Task: estimate the r2SCAN+rVV10 result for the point defect Re_In in InP (indium monophosphide) (remark: the spin is unsure).
Answer: number of unpaired electrons in the +2 charge state 2, number of unpaired electrons in the +1 charge state 1, number of unpaired electrons in the 0 charge state 0.0, Re local moment for q = +2 (PAW sphere) 1.21 Bohr magnetons and Re local moment for q = +1 (PAW sphere) 0.63 Bohr magnetons

Task: estimate the r2SCAN+rVV10 result for (0001)-oriented wurtzite Al0.67Sc0.33N between short-circuited aluminum-terminated IrAl(001) electrodes (t = 8 cation layers, ordered zigzag chains of minority cations, IrAl (CsCl type) strained to film, monodomain, abrupt interfaces) (remark: not checked against measurements).
Answer: lower principal misfit strain in the electrode fitted to the film (+ tensile, − compressive) -5.7 % and maximum principal strain of the electrode matched to the film (tensile positive) -1.6 %

Task: estimate the r2SCAN-D4//PBE0-D3(BJ) result for the gas-phase reaction RuCpH(CO)2 → RuCp(CO)2 + H (remark: not checked against measurements).
Answer: bond dissociation enthalpy, ΔH_298 308.9 kJ mol⁻¹

Task: estimate the CCSD(T)//PBE0-D3(BJ) result for the gas-phase reaction Al(dmap)(CH3)2 → Al(CH3N(CH3)CH2CH(CH2)O)(CH3) + CH4 (dmap: 1-dimethylamino-2-propoxide) (remark: not checked against measurements).
Answer: ΔH_rxn at 298 K 115.6 kJ mol⁻¹

Q: What does r2SCAN+rVV10 on rescaled r2SCAN geometries give for F migration by the interstitial mechanism in Ru2Al3 (space group I4/mmm) (remark: not checked against measurements; the barrier differs much at the rougher settings that chose the path)?
A: The classical (001) in-plane migration barrier (no ZPE) is 0.60 eV and the diffusion barrier in the (001) plane with r2SCAN zero-point correction is 0.60 eV.

Task: estimate the r2SCAN+rVV10 result for a neutral C atom on Si's site in clean Si(001)-2×1, strained by −1.5% in its plane (2.29 nm² cell) (remark: its k-points omit Γ, so the gap may be too wide).
Answer: highest occupied level of the slab (with C in the sixth atomic layer, relative to vacuum) -5.32 eV, lowest unoccupied level of the slab (with C in the sixth atomic layer, relative to vacuum) -4.68 eV, highest occupied level of the slab (with C in the ninth atomic layer, relative to vacuum) -5.33 eV and lowest unoccupied level of the slab (with C in the ninth atomic layer, relative to vacuum) -4.69 eV

Q: What does r2SCAN give for a Ga atom (neighbours O at 1.82, 1.82, 1.84 and 1.96 Å; nearest metal Zn at 2.95 Å; 2.44 Å from the defect) at interstitial H (charge +1; as a hydroxyl; nearest metals Ga at 2.4 Å, In at 2.7 Å, In at 2.7 Å, Ga at 2.9 Å and Ga at 3.1 Å) in In-Ga-Zn oxide (amorphous, 4:1:1 metal atomic ratio) (remark: such values missed their lab check; a learned potential made the glass)?
A: The gallium-71 quadrupolar coupling C_Q is 23.6 MHz and the EFG asymmetry parameter η is 0.40.

Task: estimate the r2SCAN-D4//ωB97X-D3(BJ) result for the gas-phase conversion of WOCl4 to WO(OOH)Cl3 via protonolysis by H2O2 with release of HCl (remark: the same calculation in ωB97M-V missed its lab check on activation energies).
Answer: singlet TS enthalpy relative to isolated reactants (T = 298 K) 1.7 kJ mol⁻¹

Task: estimate the r2SCAN-D4//ωB97X-D3(BJ) result for the gas-phase dissociation MoCl3I → MoCl3 + I (remark: not checked against measurements).
Answer: bond cleavage energy at 0 K 2.38 eV

Q: What does ωB97M-V/C-PCM//B3LYP-D4 give for the aqueous cleavage of the Si-O bond of Si(OSiH3)(OH)F-OSiH3 (a cluster model of SiO2) by HF2⁻ (3 further explicit waters, etchant at 1 mol/L, associative path) (remark: this method missed its lab check)?
A: The reactant-complex free energy at 25 °C, referenced to the free reactants is 18.0 kJ mol⁻¹, the G(TS1) − ΣG(isolated reactants) at 25 °C (Si–F bond formation and 2 H transfers) is 38.8 kJ mol⁻¹, the ΔG of the adduct intermediate with respect to the separate reactants at 25 °C is 13.2 kJ mol⁻¹, the Gibbs free energy of TS2 (Si–O bond cleavage with H transfer) relative to the separated reactants at 25 °C is 44.2 kJ mol⁻¹ and the free energy of the product complex with respect to the isolated reactants at 25 °C is 0.9 kJ mol⁻¹.

Task: estimate the transition-state theory on HSE06-D3(BJ)//r2SCAN+rVV10 result for the reaction O-H* + HfCp2Me2 → O-Hf(C5H5)2Me* + CH4 (HfCp2Me2 = bis(cyclopentadienyl)dimethylhafnium) on amorphous HfO2 with 6.7 OH/nm² (in-plane cell area 1.19 nm², pressure of the gas 10 Pa) (remark: not checked against measurements; one patch of a glass that a learned potential made).
Answer: Ea for desorption of the gaseous product (Arrhenius, 250 °C) 0.25 eV and log10 k_des (k_des in s⁻¹) for the gaseous product at 250 °C 10.5

Task: estimate the r2SCAN+rVV10 result for Hf0.5Zr0.5O2 (Pca2₁) doped with Ti at 6.25% of the cation sublattice ((111) film, +3% biaxial strain, Hf15Zr15Ti2O64 SQS cell, homogeneous polarization switching via Pbcm with O crossing the cation planes).
Answer: volume per cation site at the transition state 33.82 Å3 and theoretical energy band gap (at the transition state) 3.37 eV

Q: What does r2SCAN+rVV10 give for the reaction N-H* + Hf(OtBu)4 → N-Hf(OtBu)3* + tBuOH (Hf(OtBu)4 = tetrakis(tert-butoxo)hafnium) on AlN(0001), with NH2 on three in four of the top Al atoms and NH3 on the rest (1.00 nm² cell) (remark: the polar slab has an unscreened field)?
A: The bond distance of the new Hf-N bond in the final state is 2.15 Å.

Task: estimate the r2SCAN on r2SCAN+rVV10 geometries result for one triplet O2 molecule in amorphous hydrogenated carbon (a-C:H) containing 36 at.% hydrogen (C96H54 model) (most stable site in a single supercell, center 2.88 Å from the nearest unperturbed host atom, shortest guest–host distance d(O–H) = 2.67 Å) (remark: not checked against measurements; the glass is a bond-switching model; the search can miss sites where the gas takes an electron or reacts; another electronic state may be lower).
Answer: gas insertion energy E_ins (w.r.t. the free gas, negative for binding) -0.12 eV

Task: estimate the ωB97M-V//ωB97X-D3(BJ) result for the gas-phase reaction Ru(cyclo[CHCHCHCHN])(EtCp) + SiH(NH2)3 → RuH(EtCp) + Si(NH2)3(cyclo[NCHCHCHCH]) (second reactant: a molecular model of a hydride on nitride; surface modeled: silicon nitride) (remark: not checked against measurements; the saddle lies below the separated products; another of the model's groups binds in the highest saddle, which may lie too low).
Answer: singlet TS enthalpy relative to isolated reactants (T = 298 K) 53.6 kJ mol⁻¹

Task: estimate the HISS + one-dimensional multiphonon theory with HSE06 coupling result for the point defect Te_O in baddeleyite (zirconium(IV) oxide) (4-coordinate O site, mean O–Zr bond length 2.21 Å, spin-only moments 1 μB (charge +3) and 0 μB (charge +2), charge +2 in a higher-lying local minimum) (remark: it has rearranged away from the named sites; one charge is never the lowest (negative U); other routes probably dominate; such values missed their lab check badly, and real capture can be far faster).
Answer: direct non-radiative multiphonon capture cross-section for electrons at 300 K, defect initially in charge state +3 6.1e-20 cm²

Q: What does RPBE//rev-vdW-DF2 give for Al(C2H5)F adsorbed on Al/Ir-terminated IrAl(110) (remark: the same calculation in rev-vdW-DF2 missed its lab check)?
A: The ΔE_form (ref. Al(s), CH4(g), HF(g), H2(g)) is -1.17 eV.

Task: estimate the DD-PBE0 on HSE06 geometries result for the (Al_Ga–O_i) defect complex in InGaZnO4 (indium gallium zinc oxide) (space group #10) (Ga and Zn ordered in rows, charge +1, spin 1/2, about Cs symmetry, nucleus: O with 1 O at 1.31 Å, 1 Al at 1.95 Å and 1 In at 2.36 Å, part of the defect and with the most spin).
Answer: isotropic ¹⁷O HFCC -41.0 MHz, anisotropic ¹⁷O hyperfine coupling constant b (A∥ = a + 2b) -84.3 MHz and spin density integrated over the atom's Voronoi cell 0.479 electrons

Q: What does r2SCAN with semicore states give for an O atom (bonded to 3 In at 2.10 to 2.26 Å) in amorphous In2O3 (defect-free, melt-quenched sample 2) (remark: such values missed their lab check; a learned potential made the glass)?
A: The NQCC C_Q for ¹⁷O is 5.60 MHz.

Task: estimate the CCSD(T)//ωB97X-D3(BJ) result for the formation of NbF4 and CH3F from NbF5 and CH3 via gas-phase abstraction (remark: the same calculation in ωB97M-V missed its lab check on transition metals' reaction enthalpies).
Answer: heat of reaction ΔH at 298 K 59.2 kJ mol⁻¹

Task: estimate the ωB97M-V//r2SCAN+rVV10 result for NH3 adsorbed on bare rutile SnO2(110) (coverage 0.78 per nm², intact) (remark: depends on the slab's thickness).
Answer: E_slab+ads − E_slab − E_ads,free -2.01 eV

Task: estimate the RPBE + transition-state theory with r2SCAN vibrations result for the Lu adatom on Al/Lu-terminated C15 Al2Lu(110) (unreconstructed, termination with the lowest surface energy) (remark: the same calculation in r2SCAN missed its lab check on pure metals' adatoms; its lowest form is Lu on Al's site plus Al adatom; this ideal face wouldn't be stable in equilibrium).
Answer: log10 of the surface-defect hopping diffusivity in cm²/s at 300 °C, parallel to [-110] -15.9, log₁₀ δD (surface mass transport, cm³/s, 100 °C, along [-110], stoichiometric) -35.7, log₁₀ δD (surface mass transport, cm³/s, 300 °C, along [-110], stoichiometric) -26.5 and log₁₀ δD (surface mass transport, cm³/s, 400 °C, along [-110], stoichiometric) -23.9

Q: What does ωB97M-V/SMD//B3LYP-D4 with 12 explicit outer waters give for [Ag(C6H5N3)(H2O)3]⁺(aq) ⇌ [Ag(C6H4N3)(H2O)](aq) + 2 H2O + H⁺(aq) (ligand, in any protonation state: benzotriazole) (remark: this method missed its lab check; the method's mean absolute error on like measurements is 1.6 log units)?
A: The dissociation constant (pKa, 25 °C) is 5.8 and the standard Gibbs free energy change for the reaction at 25 °C is 33.0 kJ mol⁻¹.

Task: estimate the rev-vdW-DF2 result for As in place of one Rh atom 4.3 Å below the Al/Rh-terminated RhAl(110) surface.
Answer: vertical offset of As above the highest atoms of the clean substrate -4.07 Å, Δr(As) relative to the lattice site 0.26 Å, shortest As–Al distance 2.63 Å, shortest As–Rh distance 2.75 Å, Bader effective charge of As -0.95 e and greatest distance moved by a host atom 0.24 Å